First-principles data

PtBiTe (Pmn2_1), +2.4% strain applied along the [001] axis by PET-OMAD-S (machine-learned potential) => E(ε) − E(0) 3.166 meV atom⁻¹, σ_uniaxial (tensile > 0) 1.673 GPa
Sc7GaN8 (I4/mmm) by SevenNet-l3i5+D3(BJ) (machine-learned potential) => cell volume per atom 11.1 Å³ per atom